Computed values

r2SCAN meta-GGA gives a (010)-oriented HfZrTiN3 surface (Imm2) (8.9 Å film) a work function of 2.15 eV. optB88-vdW predicts that a (010)-oriented ordered Sc0.75Al0.25N surface (C2/m) (7.7 Å film) (remark: doubtful: it includes the strain energy of another functional's geometry) has a specific surface energy of 3.07 J m-2. DFT (PBEsol) gives a (010)-oriented FeCoNi surface (Imm2) (5.3 Å film) a specific surface energy of 2.78 J m-2. DFT-LDA gives a 2D form of hexagonal graphite (C) (2 layers) (remark: doubtful: differences from other cells or methods may come from unequal k-meshes, smearings or other settings) a cleavage energy Ecl of 0.17 J m-2.